According to HSE06+D3(BJ), Zr3S3SeTe2 (P31m) has a formation energy of -1.5 eV per atom.